Simulation summary

the Ti-Ru-Ir compound Ti$_4$Ru$_2$Ir (space group P$\bar{1}$, no. 2) was studied in HSE06 (remark: doubtful: it includes the strain energy of another functional's geometry), where its energy of mixing from Ti4Ir3 and Ti4Ru3 in the R-3 structure equals -49.50 meV/atom. the Ti-Ir-Ru compound Ti$_4$Ir$_2$Ru (space group P$\bar{1}$, no. 2) was studied in PBEsol, where its energy of mixing from Ti4Ir3 and Ti4Ru3 in the R-3 structure equals -38.88 meV/atom.